crystal & space group & system & functional & electron affinity [eV] \\
\hline
HgSnS (0 1 0) & P21/m & film 11.9 angstroms in thickness & r2SCAN meta-GGA & 4.10 \\